Simulation summary

Formula	Case	Functional	Remark	Number of broken back bonds in the cell
4H-SiC(000-1), with one H on each top C atom, after adsorbing 12.2 H per nm²	0.98 nm² cell	r2SCAN+rVV10	a rebuilt layer, which a real surface needn't reach; on the hexagonally stacked one of this polytype's two terraces	6
a rearranged form of bare C54-TiSi2(001), after adsorbing 15.3 F per nm²	1.57 nm² cell	r2SCAN+rVV10	a rebuilt layer, which a real surface needn't reach	47
originally bare NbN(100) in which 1.3 N per nm² were replaced by 3 F apiece	surface unit cell of 0.78 nm²	r2SCAN+rVV10	-	0
I-covered Si(111) at 11.7 I atoms/nm², starting from the clean (2×2) reconstruction with adatoms and rest atoms	surface unit cell of 1.53 nm²	r2SCAN+rVV10	a rebuilt layer, which a real surface needn't reach	15
tetragonal SrTiO3(001) with a SrO top layer, originally bare, after O-to-F substitution of 7.4 O per nm² at 2 F per replaced O	surface unit cell of 1.21 nm²	r2SCAN+rVV10	a rebuilt layer, which a real surface needn't reach	17
Al(100) slab, initially bare, with Br surface coverage of 12.6 atoms per square nanometre	surface unit cell of 1.27 nm²	r2SCAN+rVV10	a rebuilt layer, which a real surface needn't reach	40
initially bare Au(100), after adsorbing 5.9 F per nm²	1.34 nm² cell	r2SCAN+rVV10	-	0
9.8 O atoms nm⁻² on initially bare Si0.5Ge0.5(100) with p(2×2) buckled dimers	surface unit cell of 1.23 nm²	r2SCAN+rVV10	a rebuilt layer, which a real surface needn't reach; one random arrangement of the alloy	15
Cu(100) slab, initially bare, with S surface coverage of 11.8 atoms per square nanometre	surface unit cell of 1.01 nm²	r2SCAN+rVV10	a rebuilt layer, which a real surface needn't reach	50
rearranged bare monoclinic ZrO2(001) after adsorption of 8.4 HF/nm²	surface unit cell of 1.07 nm²	r2SCAN+rVV10	a rebuilt layer, which a real surface needn't reach	2
AlN(0001) with 75% of the surface Al atoms terminated by NH2 and 25% by NH3, after adsorption of 2.0 HF/nm²	surface unit cell of 1.00 nm²	r2SCAN+rVV10	the polar slab has an unscreened field	0
initially bare a-Al2O3 with 7.2 HCl adsorbed per nm²	surface unit cell of 1.11 nm²	r2SCAN+rVV10	a rebuilt layer, which a real surface needn't reach; one patch of a glass that a learned potential made	16
initially bare rutile GeO2(110), after replacing 3.7 O per nm² by S	surface unit cell of 1.07 nm²	r2SCAN+rVV10	a rebuilt layer, which a real surface needn't reach; sensitive to the slab's thickness	2
Ir(100) slab, initially bare, with N surface coverage of 6.8 atoms per square nanometre	surface unit cell of 1.18 nm²	r2SCAN+rVV10	-	0
O-covered GaAs(110) at a coverage of 17.7 O atoms/nm², starting from the clean surface	surface unit cell of 1.35 nm²	r2SCAN+rVV10	a rebuilt layer, which a real surface needn't reach	32
Ag(100) slab, initially bare, with F surface coverage of 9.0 atoms per square nanometre	surface unit cell of 1.33 nm²	r2SCAN+rVV10	-	0
α-quartz SiO2(10-10) with 7.6 vicinal silanols per nm², after replacing 0.8 OH per nm² by F	1.31 nm² cell	r2SCAN+rVV10	-	0
Cl-covered ZrN(100) at a coverage of 9.5 Cl atoms/nm², starting from the clean surface	surface unit cell of 0.84 nm²	r2SCAN+rVV10	-	0